Computed values

Q: What does evGW0@r2SCAN give for ScBiO4 in Cmmm (+1% (010) biaxial strain)?
A: The calculated band gap Eg is 1.85 eV.

Task: estimate the HSE result for LaMnGe in P4/nmm (-2% uniaxial strain parallel to [001]).
Answer: calculated band gap Eg 0.00 eV

Q: What does GGA-PBEsol give for K2AgCl in Cmcm (under +4.5% shear between [001] and [100])?
A: The calculated band gap Eg is 0.00 eV.

Q: What does HSE give for MgFe2O4 in Imma?
A: The calculated band gap Eg is 2.72 eV.

Q: What does HSE give for LiNbO3-type ZnGeO3 in R3c?
A: The calculated band gap Eg is 3.63 eV.

Experiment gives unstrained BaS (Fm-3m) a band gap of 3.78 eV.
Task: estimate the HSE result for BaS in P63/mmc (under +6.75% shear between [0001] and [11-20]).
Answer: calculated band gap Eg 2.86 eV

Task: estimate the r2SCAN+rVV10 result for La2AgGa in Fm-3m.
Answer: calculated band gap Eg 0.00 eV

Q: What does rev-vdW-DF2 give for Hf3Te4 in R-3m?
A: The calculated band gap Eg is 0.00 eV.